DFT results

crystal, case, method, remark, ε∞ (mean)
m-Hf₀.₅Zr₀.₅O₂ (space group P21/c) with substitutional Al at 12.5% and Ti at 6.25% of cation sites plus charge-compensating vacancies at 3.12% of O sites, "zero stress, one Hf₁₃Zr₁₃Al₄Ti₂O₆₂ special quasirandom structure (SQS)", DFT (r2SCAN), not checked against measurements, 4.58
tetragonal (P42/nmc) HfO2 with Gd on 3.12% of the cation sites and Nb on 3.12% of the cation sites, "stress-free, one quasi-random Hf30GdNbO64 cell", DFT-PBEsol, not checked against measurements, 5.21